- alpha-cesium chloride, ion: Cl, by: vacancy, directions: 3: r2SCAN+rVV10 (on a learned potential's structures, which DFT didn't relax again where its forces were small, with any size correction from that potential's own relaxations) migration barrier for Cl by vacancies in all three directions 0.48 eV
- Ir2BeSi (Fm-3m): a learned potential, on a structure that the potential relaxed and DFT didn't volume by a learned potential, on a structure that it relaxed and DFT didn't 11.67 Å³ per atom, formation energy by a learned potential, on a structure that it relaxed and DFT didn't -0.662 eV per atom, energy above rivals by a learned potential, on a structure that it relaxed and DFT didn't 40 meV per atom
- AlGaP2/Si (cation-first stacking, ε_Si = +1.25%): our DFT code (r2SCAN) (remark: positive if it keeps its carrier in the second material) valence band offset 1.15 eV, conduction band offset 0.0892 eV
- Cs3Sc2I9 (P63/mmc): r2SCAN+rVV10 formation energy -1.63 eV per atom
- BiCd2GaO6 (R3): r²SCAN net magnetic moment 0.00 μB per atom
- molybdenum(VI) dichloride dioxide (Cc): r2SCAN+D4 density 3.12 g/cm³, energy above competing phases -41 meV/atom [experimental value: MoO2Cl2 (phase not stated): density = 3.31 g/cm³ (290 K)]
- Pb2IBr5 (Pc): r2SCAN+rVV10 formation energy -0.76 eV per atom
- niobium dioxide chloride (P21/m): r2SCAN+D4 volume 16.1 Å³ per atom
- Dy6Ni16Si7 (R3m): r²SCAN volume 13.8 Å³ per atom
- NV⁻ in strained 3C-SiC (ε = (+2, +2, +2)%, [¹³C] = 0.53%, [²⁹Si] = 2.68%): VASP (HSE06) and PyCCE contact coupling a of ¹³C at C1 47.3 MHz, nuclear memories per centre 0.313, Ramsey time T2* 3.46 µs
- Hf4MoC3N2 (R-3m): r²SCAN formation energy -1.24 eV per atom
- Σ3(111) GB in Fe with co-segregated Nb and Sn: VASP (PBEsol) segregation energy -1.13 eV per solute, boundary expansion 1.48 Å
- Si: silicon with 1 As and 1 B added, and 1 Si removed, in charge state −1, structure 4d6c38: our DFT code (PBEsol) energy from the start -0.68 eV
- InBF4 (Pnma): r2SCAN+rVV10 calculated band gap 4.51 eV
- La2C2Te (C2/m): r2SCAN+rVV10 volume 23.4 Å³ per atom
- Li2MgCl4 (Cmmm): a fit to the RPA's screening (on r2SCAN's bands) inverse range of the screening 1.30 Å⁻¹